tetragonal LaAu2Al2 (space group #129), (112) face
functional: r²SCAN
work function Φ: 3.80 eV

rhombohedral InGaO2 (space group #166), (0001) face
functional: r²SCAN
work function Φ: 4.01 eV

tetragonal NaAu4In2 (space group #139), (103) face
functional: r²SCAN
work function Φ: 4.08 eV

tetragonal Sc3TiNi4 (space group #123), (110) face, NSP calculation
functional: r²SCAN
work function Φ: 3.60 eV

trigonal BiZr2O2 (space group #164), (01-11) face
functional: r2SCAN+rVV10
work function Φ: 3.57 eV

LiRhAl2 (space group Fm-3m), (111) surface
functional: r²SCAN
work function Φ: 3.33 eV

WMo (space group Fd-3m), (211) surface
functional: r²SCAN
work function Φ: 4.16 eV

orthorhombic BaPd3Ag2 (space group #65), (131) face
functional: r²SCAN
work function Φ: 3.65 eV

TiFe (space group Pm-3m), (221) surface, no spin
functional: r²SCAN
work function Φ: 3.97 eV

hexagonal BaAu5 (space group #191), (11-20) face
functional: r²SCAN
work function Φ: 4.24 eV

orthorhombic HfTi3N (space group #31), (010) face
functional: r²SCAN
work function Φ: 3.42 eV

δ-Ni2Al3, (11-20) face, NSP calculation
functional: r²SCAN
work function Φ: 4.80 eV